Computed values

When the reaction AsHC(CH3)3* → AsH2* + CH2C(CH3)2(g) (β-hydride elimination; the group's β H atom goes to the As atom that bore the alkyl) at the two atoms of one dimer (Ge-AsHC(CH3)3 and Ge-H) on 2×1-reconstructed Si(001) with a single atomic layer of Ge at the surface, otherwise H-saturated (2.36 nm² cell) is calculated with transition-state theory on HSE06-D3(BJ)//r²SCAN+rVV10 (remark: not checked against measurements; a lower path may exist; a structure isn't fully relaxed), the log10 of the rate constant of crossing the barrier in s⁻¹ (400 °C) is -3.3, the log10 of the rate constant of crossing the barrier in s⁻¹ (600 °C) is 0.7, the log10 of the rate constant of crossing the barrier in s⁻¹ (800 °C) is 3.3 and the log10 of the rate constant of crossing the barrier in s⁻¹ (1000 °C) is 5.0.

When an In atom (neighbours O at 2.03, 2.13, 2.22 and 2.24 Å; H at 1.85 Å; nearest metal Ga at 2.85 Å; 1.85 Å from the defect) at an O vacancy holding one H (charge -1; as H on metal; the missing O was bonded to 1 In, 1 Ga and 2 Zn; nearest metals Zn at 2.0 Å, In at 2.1 Å, Zn at 2.3 Å, Ga at 2.4 Å and Zn at 2.9 Å) in non-crystalline In–Ga–Zn oxide with [In]:[Ga]:[Zn] = 5:1:6 is calculated with r2SCAN meta-GGA (remark: such values missed their lab check, which had only other elements; a learned potential made the glass; it may ionize in a larger cell; metals trap two of the electrons, and in HSE06 such forms are almost never as stable as charge +1), the quadrupole coupling C_Q of ¹¹⁵In is 126 MHz and the field-gradient asymmetry η is 0.53.

We ran HSE06-D3(BJ)//r²SCAN+rVV10 on Si2H6 adsorbed on dried amorphous SiO2, with strained, exposed Si and 1.4 free OH per nm² (1.45 nm² cell) (remark: not checked against measurements; a lower, reacted state exists; one patch of a glass that a learned potential made; the slab has a lower form) and found that its molecular adsorption energy (negative if bound) is -0.66 eV.

When the gas-phase reaction As(OH)2 → As(OH) + OH is calculated with a collision-limit estimate on PBE0-D3(BJ) (remark: not checked against measurements), the log10 of an upper bound on the high-pressure rate constant in s⁻¹ (200 °C) is -20.7, the log10 of an upper bound on the high-pressure rate constant in s⁻¹ (300 °C) is -14.2 and the log10 of an upper bound on the high-pressure rate constant in s⁻¹ (400 °C) is -9.6.

When the reaction Ru(cyclo[CH2CHCHCHCHCH])(cymene)* → Ru(cymene)* + cyclo[CH2CHCHCHCHCH]* on Ru(10-15) (cymene: p-cymene) is calculated with harmonic transition-state theory on optB88-vdW//rev-vdW-DF2 (remark: the same calculation in rev-vdW-DF2 missed its lab check on barriers), the log10 of the forward rate constant in s⁻¹ (200 °C) is 9.6, the log10 of the forward rate constant in s⁻¹ (300 °C) is 10.2, the log10 of the forward rate constant in s⁻¹ (400 °C) is 10.6 and the log10 of the backward rate constant in s⁻¹ (300 °C, per site at unit coverages) is 4.7.

We ran r²SCAN+SOC on IrBi2 (P21/c) (r2SCAN structure, axes b < a < c) (remark: without dispersion, so weakly bound layers or chains may lie too far apart; its Fermi surface is small, so slight doping could change this greatly) and found that its mean Fermi velocity is 2.72 ×10⁵ m/s.

We ran optB88-vdW//rev-vdW-DF2 on HN(CH3)2* dissociation to N(CH3)2* + H* at the (111) surface of iridium (remark: not checked against measurements) and found that its reaction energy (each species adsorbed separately) is 0.39 eV.

When a slab model of the antipolar orthorhombic Pbca Hf0.5Zr0.5O2 (010) surface (free-standing, 8 cation layers) (indexed on a 10.0 × 5.2 × 5.1 Å cell, Hf and Zr in alternate planes, bare) is calculated with one-shot HSE06 on r²SCAN+rVV10 orbitals and geometries (remark: not checked against measurements; the k-mesh can miss a band edge), the ionisation energy (face with the higher vacuum level) is 9.08 eV, the ionisation energy (face with the lower vacuum level) is 8.10 eV, the electron affinity (face with the higher vacuum level) is 4.42 eV, the electron affinity (face with the lower vacuum level) is 3.45 eV and the theoretical band gap (counting any surface states) is 4.66 eV.

When the first transition state for cleavage of the Si–O bond in the SiO2 cluster model Si(OH)3-OSi(OH)3 by HF2⁻ in aqueous solution (3 further explicit waters, etchant at 1 mol/L, associative path; at this point: Si-F forms and H transfer) is calculated with B3LYP-D4/C-PCM, the Si-O distance (bond to the leaving group) is 1.628 Å, the magnitude of the imaginary frequency is 196 cm-1, the Si-F distance (forming bond) is 2.202 Å and the angle between the forming bond and the bond to the leaving group is 84 degrees.

When an O atom (neighbours Ga at 1.83 Å (which has 4 O), Ga at 1.84 Å (5 O), Zn at 1.96 Å (4 O); 2.4 Å from the defect) at interstitial H (charge 0; as H on metal; nearest metals Zn at 1.9 Å, Ga at 2.2 Å, Ga at 2.8 Å, Ga at 2.9 Å and Ga at 3.0 Å) in amorphous Ga-Zn mixed oxide with a molar Ga-to-Zn ratio of 5:1 is calculated with r2SCAN meta-GGA (remark: a learned potential made the glass; this form is never the stable one in HSE06), the net s spin on the atom (in its PAW sphere) is 0.002 electrons and the net p spin on the atom (in its PAW sphere) is 0.064 electrons.

When antisite zinc on the indium sublattice (Zn_{In}) in InGaZnO4 (P2/m) (with its cations ordered, on the In site with 6 O neighbours at a mean 2.19 Å, net spin 2 μB at charge +1 and 1 μB at charge 0) is calculated with HSE06 hybrid DFT (remark: such energies were too low in their lab check), the vertical emission energy if radiative (electron capture at charge +1) is 2.23 eV and the vertical photoionization energy (hole release from charge +1) is 0.79 eV.

When a single Al adatom at a B step (with a triangular microfacet) of Cu(111) is calculated with transition-state theory on PBEsol with r²SCAN+rVV10's prefactor (remark: the same calculation in r2SCAN+rVV10 missed its lab check on barriers; the adatom is metastable, as it's lower once it enters or rearranges the surface; the prefactor is assumed, and may be tenfold off; only a scale, as the barrier is under 3 kT), the rate per path of descending the step by exchange (25 °C) is 2.1e+11 s⁻¹, the rate per path of descending the step by exchange (100 °C) is 3.5e+11 s⁻¹, the rate per path of descending the step by exchange (250 °C) is 6.2e+11 s⁻¹ and the rate per path of descending the step by exchange (400 °C) is 8.6e+11 s⁻¹.

We ran PBE0-D3(BJ)//ωB97X-D3(BJ) on gaseous TaCl2(OEt)⁻ (doublet, anion of: dichloro(ethoxo)tantalum) and found that its electronic energy of the quartet relative to the doublet is 0.08 eV.

When an O atom (bonded to 1 In and 3 Zn; 3.46 Å from the defect) at interstitial H (charge -1; as a hydroxyl; nearest metals In at 2.3 Å, In at 2.7 Å, Zn at 2.8 Å, In at 2.8 Å and Zn at 3.0 Å) in amorphous In-Zn mixed oxide with a molar In-to-Zn ratio of 1:1 is calculated with r2SCAN meta-GGA (remark: such values missed their lab check; a learned potential made the glass; it may ionize in a larger cell; metals trap two of the electrons, and in HSE06 such forms are almost never as stable as charge +1; includes a lasting rearrangement of the glass; the sign means little, as η is near 1), the quadrupole coupling C_Q of ¹⁷O is -1.35 MHz and the field-gradient asymmetry η is 0.95.

We ran DFT (PBEsol) on polar orthorhombic (Pca21) HfO2 with Ba on 3.12% of the cation sites and compensating vacancies on 1.56% of the O sites ((111) film at +1% biaxial strain, one quasi-random Hf31BaO63 cell, uniform polarization reversal with the polar and spacer layers swapping roles) (remark: not checked against measurements) and found that its switching barrier is 76.8 meV per formula unit, its energy of the reversed state relative to the start, with the dopants left in place is 22.6 meV per formula unit and its spontaneous polarization (half the charge switched along c) is 47.9 μC/cm².

When Cl_O in amorphous In-Ga-Zn-O (In:Ga:Zn = 1:2:1) (at an O site originally bonded to Ga at 1.84 Å, Zn at 1.88 Å, Ga at 1.88 Å) is calculated with HSE06 hybrid DFT (remark: a learned potential made the glass; not checked against measurements; one site in one model; may include the glass's own relaxation; the ion has left its site, so it's more like an interstitial near a neutral vacancy; includes a lasting rearrangement of the glass), the transition level below conduction band (+1/-1) is -0.88 eV.